YAG (Y3Al5O12), Ir-on-Al substitution (IrAl), Wyckoff 16a site, 6-fold coordinated by O, mean neighbour distance 1.92 Å
functional: HSE06 hybrid DFT
remark: spin-orbit coupling matters here, and is left out; less sure for a partly filled d or f shell; the host's gap may be too narrow
charge-state transition level (+2/+1) referenced to the VBM: 1.39 eV
charge-state transition level (+2/+1) under the CBM: 4.89 eV
charge-state transition level (+1/0) referenced to the VBM: 2.60 eV
donor ionization energy (+1/0): 3.68 eV

Ge(100)-(2×1):Cl with one Cl per dimer Ge atom, one impact of a neutral 25 eV Ar atom, along the surface normal, aimed 0.1 Å off the outermost atom (Cl), line of flight 0.10 Å from Cl located 2.0 Å above the top and 0.69 Å from Ge at the top, substrate at 0 K
functional: r²SCAN+rVV10 on r²SCAN geometries
remark: not checked against measurements; not converged with the k-mesh; one trajectory, not a mean
net energy change of the relaxed slab plus any departed species at rest, relative to the pristine slab and the free projectile: 3.95 eV

surface step [AlH2(Me-amd)]_ads → [AlH2]_ads + [Me-amd]_ads on the Cu(111) facet, Me-amd: N,N'-dimethylacetamidinate
functional: r²SCAN+rVV10//rev-vdW-DF2
remark: the same calculation in rev-vdW-DF2 missed its lab check; DFT didn't follow the whole path
energy barrier for the surface reaction from the adsorbed initial state: 0.63 eV

CH3OH on the (110) surface of molybdenum precovered with 8.9 chlorine atoms per nm², A = 1.12 nm²
functional: RPBE//rev-vdW-DF2
remark: the same calculation in rev-vdW-DF2 missed its lab check on clean surfaces
adsorbate binding energy (negative = attractive): 0.13 eV

gaseous Hf(NH2)(NMe2)2, name: amidobis(dimethylamido)hafnium
functional: binary-encounter-Bethe (BEB) theory on G0W0 levels//ωB97X-D3(BJ)
remark: not checked against measurements
8 eV total electron ionisation (EI) cross-section: 0.812 Å²
10 eV total electron ionisation (EI) cross-section: 2.03 Å²
12 eV total electron ionisation (EI) cross-section: 3.56 Å²
15 eV total electron ionisation (EI) cross-section: 6.31 Å²
20 eV total electron ionisation (EI) cross-section: 11.9 Å²
30 eV total electron ionisation (EI) cross-section: 19.5 Å²

hexagonal La2O3 [P-3m1], Sc migration by the vacancy mechanism, path: the lowest for long-range travel within one plane, on La's site, paired with a vacancy of La, charge -3
functional: r2SCAN meta-GGA
remark: a rival form or path lies close; not checked against measurements
migration volume ΔV_m = ∂E_m/∂P: 6.2 Å^3
dE_m/dε for in-plane biaxial strain, (001) plane (ε > 0 in tension): -102 meV/%
(∂E_m/∂ε)_min over orientations, uniaxial stress along [100], tension positive: -133 meV/%
largest (most positive) strain coefficient of the migration energy among orientations, under uniaxial tension along [100]: 186 meV/%

H loss from Si2H6* to give SiH3SiH2* and H* on the Si-terminated (111) facet of NiSi2 already carrying 15.6 Si adatoms per nm², A = 1.15 nm²
functional: harmonic transition-state theory on optB88-vdW//rev-vdW-DF2
remark: the same calculation in rev-vdW-DF2 missed its lab check on clean surfaces' barriers
log10(k_f/s⁻¹) at 200 °C: 4.6
log10(k_f/s⁻¹) at 300 °C: 5.9
log10(k_f/s⁻¹) at 400 °C: 6.9
log10 of the reactive sticking probability at 300 °C: -5.9

α-AlF3(01-12), six-coordinated site, ligand transfer F* + HI → I* + HF, which hands I to a top Al atom (originally bonded to 6 F), cell area 1.92 nm²
functional: HSE06-D3(BJ)//r²SCAN+rVV10
remark: r2SCAN+rVV10 missed its lab check on barriers; a higher saddle may lie on the way; the barrier may be largely the molecule's release from another site
intrinsic activation energy (relative to the adsorbed reactant): 1.15 eV
transition-state energy relative to the separated reactants: 0.34 eV
reverse activation barrier relative to the adsorbed products: 1.42 eV
overall activation barrier including product desorption (maximum energy increase from any state to a subsequent one): 1.39 eV

hydroxylated m-HfO2(001) slab with 7.6 bridge-bonded OH per nm² of surface, surface Hf atom (bonded to 6 O, and to F of the adsorbate; 1.1 Å below the adsorbate-free surface's top heavy atom) beside reacted hexafluorobutadiene (turned into C4HF6 (with H from the slab, on Hf and O)), 0.95 nm⁻² coverage
functional: r²SCAN on r²SCAN+rVV10 geometries
remark: other products may be lower
ground-state Bader charge of Hf: 2.64 e
net Bader charge of the core-ionized hafnium atom, core-hole charge included: 2.80 e

isolated slab with 4 metal-atom layers built from bulk ferroelectric Pca21 Hf0.5Zr0.5O2 in the (101) orientation, P ∥ c, alt. Hf/Zr planes, F⁻ ads. on (+) face, O swapped for F on (−) face, 1 each per 37 Å²
functional: HSE06 on r²SCAN+rVV10 geometries
remark: not checked against measurements; the bare film is only metastable
energy change relative to the clean slab per surface charge pair added, with HF uptake and H2O release (negative if favourable): -3.547 eV
ionisation potential shift relative to the clean slab (measured from the bulk valence band maximum, averaged over the two faces): 1.33 eV

ZrSi2 [Cmcm], F migration by the interstitial mechanism, in the fastest direction, along [100], under 1 bar of F2, as if the solution stayed dilute and no compound formed
functional: r²SCAN+rVV10 + harmonic transition-state theory on rescaled r²SCAN geometries and vibrations
remark: not checked against measurements; beyond the dilute limit, so only a formal value
log10 permeability in atoms/(m·s) at 100 °C: 22.5
log10 permeability in atoms/(m·s) at 400 °C: 20.6
log10 permeability in atoms/(m·s) at 800 °C: 19.8

NbC [Fm-3m], Mg migration by the vacancy mechanism, on Nb's site, paired with a vacancy of Nb, rich limits set by the pure elements or spontaneous vacancies, ignoring other compounds
functional: optB86b-vdW on r²SCAN geometries
remark: the same calculation in r2SCAN missed its lab check; diffusion in real samples may be far faster
Nb-rich activation energy for diffusion via equilibrium vacancies: 8.68 eV
C-rich activation energy for diffusion via equilibrium vacancies: 8.55 eV

HfSiO4 [I41/amd], Co on Hf's site, net spin 6 μB at charge +1 and 5 μB at charge 0
functional: r2SCAN meta-GGA
remark: the same atoms are lower as another defect; the spin is unsure; one charge would lose its carrier to a band; depends on the cell's size; from an extrapolated curve; such barriers missed their lab check, and real ones can be far lower
activation barrier for capture of a hole at charge 0, Marcus model: 0.17 eV

near-interface C_O in an a-Al2O3/a-In3GaZn2O8 stack, within non-crystalline Al2O3, 0.3 Å from interface no. 1
functional: TASK
remark: one site in one model; includes a wider rearrangement of the stack; the same calculation in HSE06 missed its lab check
ε(+4/-2) − E_VBM, a-In3GaZn2O8: 1.87 eV

W(110) (clean surface), surface W atom (bonded to 10 W, and to F and B of the adsorbate; 0.1 Å above the adsorbate-free surface's top heavy atom; one of 3 alike) beside intact adsorbed BF3, 0.88 nm⁻² coverage
functional: PBEsol ΔSCF on r²SCAN+rVV10 geometries
remark: its lab check passed, but had no case like this
W 4f7/2 binding energy (referenced to the Fermi level, calibrated to one measured line): 31.40 eV
W 4f7/2 BE shift from the substrate signal: 0.01 eV

TiSi [Pnma, orthorhombic], interstitial P (P_i) diffusion, fastest direction: [010], at 1 bar PH3 and 1 bar H2, dilute limit, compound formation neglected
functional: r²SCAN+rVV10 + harmonic transition-state theory on rescaled r²SCAN geometries and vibrations
remark: not checked against measurements
log10 permeability in atoms/(m·s) at 100 °C: -35.5
log10 permeability in atoms/(m·s) at 400 °C: -9.6
log10 permeability in atoms/(m·s) at 800 °C: 2.5

SiO2 on Si(110), Si atom (bonded to 3 Si at 2.35 to 2.42 Å; 2.1 Å from the defect's centre; 8.8 Å into the Si from the interface) at a Si vacancy (charge -2; 8.6 Å into the Si from the interface) in a stack
functional: HSE06 ΔSCF
remark: atoms' shifts narrowly missed their lab check; one small model of the interface; the frozen core made Si's shifts 12% too large in test molecules
Si 2p XPS chemical shift from the mean binding energy inside the defect-free silicon: -0.96 eV

near-interface N_O in an a-HfO2/a-InGa3Zn2O8 stack, interface 1, depth 0.6 Å into a-InGa3Zn2O8, CN(Ga) = 1, CN(Hf) = 1, CN(Zn) = 1
functional: HSE06 hybrid DFT
remark: one site in one model; a metastable level; the glass itself may hold the carrier; includes a wider rearrangement of the stack; not converged with the cell's size; an unsure charge correction; this method missed its lab check
ε(+5/+4) − E_VBM, a-InGa3Zn2O8: 2.67 eV
depth of the (+5/+4) defect level below the conduction band edge of amorphous InGa3Zn2O8: 0.19 eV
ε(+5/+4) − E_VBM, a-HfO2: 2.13 eV
depth of the (+5/+4) defect level below the conduction band edge of amorphous HfO2: 3.43 eV

Si0.5Ge0.5(100)-(2×1), with one F on each dimer atom, etch step (*Ge)GeF3 + *Ge-F → *Ge + *Ge + GeF4(g) (GeF4 leaving, with a neighbour's F; once the site has reacted with 2 F2), 1.22 nm² cell
functional: r²SCAN+rVV10
remark: this method missed its lab check on barriers; a higher saddle may lie on the way; one random arrangement of the alloy; the saddle covers only a later part of the step
activation energy E_a: 1.55 eV
overall activation barrier including product desorption (maximum energy increase from any state to a subsequent one): 1.66 eV

stepped Si(001)-2x1:H surface, SB steps, no rebonding at the edge, reaction SnH4(g) + H* → SnH3* + H2(g) (exchange with a surface group; the molecule's Sn atom gives one of its own H atoms to the leaving group, and takes the surface's) at a surface Si atom at a step's edge, surface supercell of 4.73 nm²
functional: RPBE//r²SCAN+rVV10
remark: not checked against measurements
activation barrier from the adsorbed state: 1.89 eV
transition-state energy relative to the separated reactants: 2.07 eV
E_a,rev (from adsorbed products): 1.89 eV
effective energy barrier including the desorption step (largest climb from any state to any later state): 2.07 eV

tetragonal BaTiO3 [P4mm, tetragonal], vanadium-on-Ti substitution
functional: HSE06 hybrid DFT
remark: the perfect host is probably unstable at 0 K
d_min(V–O), q = +1: 1.69 Å
displacement of V from the lattice site in charge state +1: 0.10 Å
d_min(V–O), q = 0: 1.69 Å
displacement of V from the lattice site in charge state 0: 0.01 Å
d_min(V–O), q = -1: 1.91 Å
displacement of V from the lattice site in charge state -1: 0.05 Å

Ge-N bond-breaking reaction in wet etching of an oxidized germanium nitride surface (modeled as the cluster GeF3-NHGe(OH)3) by aqueous HCl, reactants plus 3 explicit H2O, preformed etchant complex conc. 1 M, associative mechanism
functional: LC-ωPBE-D3(BJ)/SMD//B3LYP-D4
remark: this method missed its lab check; no saddle was found, so a constrained structure stands in for it
Gibbs energy at 25 °C of the fifth transition state, in which the germanium–nitrogen bond breaks, measured from the separate reactants: -14.2 kJ/mol

amorphous In-Zn-O with In:Zn = 1:5, 11 non-hydroxyl O atoms (those within 4 Å of the defect) at interstitial H (charge -1; as a hydroxyl; nearest metals Zn at 2.3 Å, Zn at 2.3 Å, Zn at 2.5 Å, Zn at 2.5 Å and In at 2.6 Å)
functional: r2SCAN meta-GGA
remark: not checked against measurements; a learned potential made the glass; it may ionize in a larger cell; metals trap two of the electrons, and in HSE06 such forms are almost never as stable as charge +1; without the cell's charged background, about 0.2 eV higher per unit of positive charge
mean O 1s binding energy shift in the initial-state approximation, relative to the same atoms without the defect: 0.00 eV

CHCHC on the (0001) surface of ruthenium precovered with 9.8 oxygen atoms per nm², A = 1.02 nm²
functional: rev-vdW-DF2
remark: this method missed its lab check on clean surfaces
formation energy w.r.t. CH4(g) + H2(g): 3.84 eV
change in adsorption energy relative to the clean surface (positive = weaker binding): 1.28 eV

C substituting for Si at the coincidence interface of tetragonal MoSi2(110) with Ta-terminated WC-type TaN(0001), substituting on the most compressed Si site, one solute atom per 0.71 nm², matched at 4:9 surface cells, rotated by 0.1°, TaN strained by 2.8% and 2.5%
functional: r2SCAN meta-GGA
remark: not checked against measurements; an idealized interface, with no sites tried inside the TaN
impurity segregation energy with respect to a substitutional lattice site in bulk MoSi2 (negative if bound): -0.40 eV

interstitial Bi impurity in hydrogenated silicon nitride dielectric (amorphous SiN:H, [H] = 20 at.%), charge +2, Fermi level at the gap centre, ⟨lowest-energy site⟩ averaged over the simulation cells
functional: PBEsol on r²SCAN geometries
remark: not checked against measurements; the glass is a bond-switching model; the guest binds to a flaw of the glass in some cells
dissolution energy relative to bulk Bi: 3.44 eV
insertion energy relative to an isolated Bi atom: 0.54 eV

InSb:Hg (F-43m, N_Hg = 4.5×10²⁰ cm⁻³, 3.12% of In sites), periodic dopant array, charge state q = 0, cell fixed to the undoped r2SCAN+rVV10 lattice, no SOC
functional: r2SCAN meta-GGA
remark: not checked against measurements
VBM energy of the doped crystal relative to the pristine VBM, after alignment at the host cores: 0.082 eV
unfolded spectral weight of the valence band maximum: 97 %
Hg share of the VB edge: 1.9 %
ΔE_CBM (doped minus undoped, host cores aligned): 0.031 eV
CBM spectral weight: 100 %
fraction of the conduction band edge state on mercury: 1.2 %

amorphous InGaZnO4 with 6.9 OH per nm², N atom (in C12H29N3Ta; bonded to 2 C and Ta, and to Ga of the surface) of the adsorbed product of the step O-H* + Ta(NtBu)(NEt2)3 → O-Ta(NtBu)(NEt2)2* + HNEt2, coverage 0.86 per nm²
functional: PBEsol ΔSCF on r²SCAN+rVV10 geometries
remark: not checked against measurements; one small patch, and a learned potential made the glass; the surface is metastable, as it has a lower form; the product may have lower forms
N 1s binding energy shift with respect to N bonded to 2 C and Ta in gas-phase TBTDET: 0.41 eV

amorphous Ga-Zn-O with Ga:Zn = 2:1, O atom (bonded to 2 Ga and 1 Zn; 3.34 Å from the defect) at interstitial H (charge -1; as H on metal; nearest metals Ga at 1.6 Å, Zn at 2.1 Å, Zn at 2.8 Å, Ga at 2.9 Å and Zn at 3.5 Å)
functional: r2SCAN meta-GGA
remark: not checked against measurements; a learned potential made the glass; usually not the lowest form at this charge; includes a lasting rearrangement of the glass; without the cell's charged background, about 0.2 eV higher per unit of positive charge; with the core hole its sign may differ
O 1s BE shift (initial state only) vs. mean O BE of the defect-free film: -0.54 eV
O 1s BE shift (initial state only, same atom, defective minus pristine): -0.04 eV

Si–N bond-breaking reaction between HF and SiF2-NH in the Si3N4 model ring SiF2NH(SiH2NH)3 under aqueous conditions, 3 additional explicit waters, etchant concentration 1 mol/L, associative mechanism, alternative to the lowest-energy path located
functional: ωB97M-V/SMD//B3LYP-D4
remark: this method missed its lab check; ωB97M-V's Si-N barriers are far below those from measured etch rates
maximum Gibbs energy rise from the reactants or any minimum to a later transition state at 25 °C: 39.6 kJ/mol

ferroelectric Pca2_1 ZrO2(111) film sandwiched between Co(0001) electrodes under short-circuit conditions, 6 cation layers, hexagonal close-packed Co strained into lattice match with the film, sharp-interface monodomain model, P relative to Fm-3m fluorite
functional: RPBE on r²SCAN+rVV10 geometries
remark: the same calculation in r2SCAN+rVV10 missed its lab check; an electrode reconstructed; includes any change in the interface's bonding
change in electron barrier height on polarisation reversal (pointing away from the electrode minus towards it): -0.04 eV

Ti atom inserted into amorphous SiO2, charge +2, Fermi level at the gap centre, ⟨lowest-energy site⟩ averaged over the simulation cells
functional: PBEsol on r²SCAN geometries
remark: not checked against measurements; a learned potential made the glass
dissolution energy relative to bulk Ti: 2.21 eV
insertion energy relative to an isolated Ti atom: -3.61 eV